| formula | symmetry | functional | result |
|---|---|---|---|
| Tl2BiP2S7 | C2/c, no. 15 | r2SCAN + SOC | valence-band spin splitting 0.00 meV; valence-band linear Rashba/Dresselhaus spin-splitting coefficient 0.00 eV Å; spin-splitting energy ΔE (CB) 0.00 meV; spin-splitting coefficient α_CB 0.00 eV Å |
| Ca3Ag2Zn9 | Immm, no. 71 | DFT (r2SCAN) | E_form -0.26 eV atom⁻¹ |
| TlCuNpS3 | Cmcm | DFT (r2SCAN) | Np 5f orbital occupancy per atom 4.0; centroid of the occupied Np 5f PDOS (E_VBM = 0) -0.77 eV; S 3p orbital occupancy per atom 4.6; centroid of the occupied S 3p PDOS (E_VBM = 0) -2.72 eV |
| Rb2Tl3InBr6 | C2/m | r2SCAN+rVV10 shifted to the HSE06 gap | optical absorption edge at 1 μm⁻¹ (direct transitions only) 2.97 eV; calculated absorption onset energy minus bandgap 0.03 eV; optical absorption edge at 10 μm⁻¹ (direct transitions only) 3.74 eV; linear absorption coefficient (direct transitions, 589 nm) 0.00 per μm; limiting efficiency of a 0.5-micrometre-thick solar cell based on the direct absorption spectrum 4.8 % |
| Sr4InGe | C2/c, no. 15 | DFT (r2SCAN) | plasma frequency ω_p 2.07 eV; rms Fermi velocity ⟨v_F²⟩^(1/2) 4.19 ×10⁵ m/s; interconnect figure of merit ρλ 67.2 ×10⁻¹⁶ Ω m²; lowest plasma frequency ω_p 0.86 eV; largest intraband plasma frequency 3.37 eV; resistivity scaling figure of merit ρλ for the best axis 32.3 ×10⁻¹⁶ Ω m² |
| C14H16N2NiO6 | P21/c, no. 14 | r2SCAN+rVV10 | distance between the nearest hydrogen and oxygen atoms 0.98 Å; distance between the nearest hydrogen and carbon atoms 1.08 Å; distance between the nearest carbon and oxygen atoms 1.26 Å; distance between the nearest nitrogen and carbon atoms 1.34 Å; distance between the nearest nickel and oxygen atoms 2.05 Å |
| ErSCl | Pmmn, no. 59 | r2SCAN+rVV10 | hole effective mass along the b axis 0.27 m0; m_h* (∥ a) 1.1 m0 |
| CsPuSe2 | R-3m, no. 166 | r2SCAN+rVV10 | magnetic moment 1.25 μB per atom |
| La2RhIrGe2 | Pmc21, no. 26 | DFT (r2SCAN) | N(E_F) 0.51 per eV per atom |
| RhCu5 | R32, no. 155 | DFT (r2SCAN) | E_form 0.03 eV atom⁻¹ |
| Cs2KLuF6 | I4/m | DFT (r2SCAN) | electron effective mass m* 0.48 m0 |
| VWO4 | Pbcn | r2SCAN+U | N(E_F) 0.057 per eV per atom |
| MoPd2Au | R3m, no. 160 | DFT (r2SCAN) | N(E_F) 0.79 per eV per atom |
| CoICl | Pna21, no. 33 | r2SCAN+U+rVV10 | magnetic moment 0.00 μB per atom |
| CaCoSn3 | I4mm, no. 107 | DFT (r2SCAN) | ε_2^inter(0.5 eV) 41; ε_2^inter(0.75 eV) 27; ε_2^inter(1 eV) 47; ε_2^inter(1.25 eV) 35; ε_2^inter(1.5 eV) 32; ε_2^inter(2 eV) 21 |
| Pd5SnSe2 | I4/mmm | hybrid DFT (HSE06) | calculated energy gap 0.00 eV |
| Hf6AlBi2 | P-62m, no. 189 | DFT (r2SCAN) | reflectance at 450 nm 39 %; reflectance at 550 nm 57 %; reflectance at 633 nm 55 %; reflectance at 650 nm 54 % |
| Pd14InTe | P4/mmm, no. 123 | DFT (r2SCAN) | Pd–Pd nearest-neighbor distance 2.76 Å; distance between the nearest palladium and tellurium atoms 2.78 Å; distance between the nearest palladium and indium atoms 2.79 Å |
| Pd12Sn3Sb | P4/mmm, no. 123 | DFT (r2SCAN) | volume 16.1 A^3/atom |
| CuSc5S4 | C2/m, no. 12 | DFT (r2SCAN) | hyperbolic bandwidth 0.00 eV; absorptive part ε_2 of the interband dielectric function averaged from 800 to 2500 nm 33 |
| La6NiOs2Br3 | C2/m | r2SCAN+rVV10 | C_abs/V of a small sphere in water (400–700 nm) 12 μm²/μm³; C_abs/V of a small sphere in water (700–1350 nm) 7.7 μm²/μm³ |
| C8H18Cl3O5Pr | P-1, no. 2 | r2SCAN+rVV10 | mean Pr Bader volume 17.6 Å^3; mean H Bader volume 5.9 Å^3; mean C Bader volume 7.5 Å^3; mean O Bader volume 12.5 Å^3; mean Cl Bader volume 30.9 Å^3 |
| Ba2SrZn3F12 | R-3m, no. 166 | DFT (r2SCAN) | absolute value of the nuclear quadrupole coupling constant of strontium 56.3 MHz; maximum strontium nuclear quadrupole resonance (NQR) frequency 9.38 MHz; EFG V_zz (Zn) 3.40 ×10²¹ V/m²; asymmetry parameter η of the Zn EFG tensor 0.27; absolute value of the nuclear quadrupole coupling constant of zinc 10.0 MHz; maximum zinc nuclear quadrupole resonance (NQR) frequency 2.97 MHz |
| CsLiTcI6 | P312 | r2SCAN+rVV10 | E_form -0.78 eV atom⁻¹ |